DFT results

r2SCAN+SOC run on In2AlN2Sb (No. 156) finished: formation energy from the elements = -0.17 eV/atom
mBEEF run on ordered Ga0.5Al0.5As0.75Sb0.25 (No. 5), -3% (001) biaxial strain, out-of-plane dimension fixed (remark: doubtful: the cell isn't fully relaxed) finished: average in-plane normal stress (+ tensile, − compressive) = -5.427 GPa
DFT (r2SCAN) run on SrMg2Sb2 (No. 164) finished: frequency of the highest optical mode at Γ in the computed cell = 252.3 1/cm
DFT (r2SCAN) run on Ti2V2NiZn (No. 119) finished: volume = 14.1 Å³ per atom
PET-OMAD-S (machine-learned potential) run on BeCdSeTe (No. 25), ε_[001] = +1%, uniaxial finished: volume = 24.8 Å³ per atom
MACE-MPA-0 (machine-learned potential) run on CaNiSi2 (R-3m) finished: formation energy from the elements = -0.59 eV/atom
hybrid DFT (HSE06) run on MgAlB4 (No. 71) finished: calculated VBM–CBM gap = 0.00 eV [measured: MgAlB4 (phase not stated): band gap 0 eV (a metal, no gap)]
CHGNet 0.3.0 (machine-learned potential) run on ordered Ga0.75Al0.25N (No. 121), ε_[001] = -4.5%, uniaxial (remark: without LO-TO splitting) finished: highest phonon wavenumber at q = 0 (without LO–TO splitting) = 603 1/cm
DFT (PBEsol) run on ordered AlSiAs0.5P0.5 (No. 8) finished: formation energy from the elements = -0.28 eV/atom
hybrid DFT (HSE06) run on YPb2SbO6 (C2/m) finished: distance from oxygen to the closest atom in its first coordination shell = 1.970 Å, longest O–neighbour distance in the first coordination sphere = 2.249 Å
PET-OMAD-S (machine-learned potential) run on TaMo3Au2 (No. 38) finished: volume = 16.1 Å³ per atom
LC-ωPBE run on ScTl2InCl6 (No. 146), ε_[1-100] = +3%, uniaxial finished: calculated VBM–CBM gap = 8.48 eV
DFT (PBEsol) run on FeGa2 (Fm-3m) (remark: not the ground state; doubtful) finished: near-Fermi-level density of states (DOS, window half-width ≈ 0.4 eV) = 0.971 states/eV per atom, shear modulus (VRH average) = 43.03 GPa, Hill-averaged Young's modulus = 116.2 GPa, frequency of the highest optical mode at Γ in the computed cell = 269.1 1/cm, Poisson's ratio (Voigt–Reuss–Hill average) = 0.350, polycrystalline longitudinal elastic wave velocity v_l = 5.038 km/s
DFT (r2SCAN) run on CoPSe (P213), on the lattice of RhPSe finished: calculated minimum vertical band gap = 1.272 eV
DFT (r2SCAN) run on Lu3O4Br (P4/mmm) (remark: without LO-TO splitting) finished: highest phonon wavenumber at q = 0 (without LO–TO splitting) = 573 1/cm
DFT (PBEsol) run on Ta2GeSi3 (P4/nmm) finished: c33 = 407.2 GPa, c44 = 189.8 GPa, Poisson's ratio (Voigt–Reuss–Hill average) = 0.183, polycrystalline longitudinal elastic wave velocity v_l = 6.285 km/s, polycrystalline transverse sound velocity = 3.914 km/s, θ_D from elastic constants = 523.6 K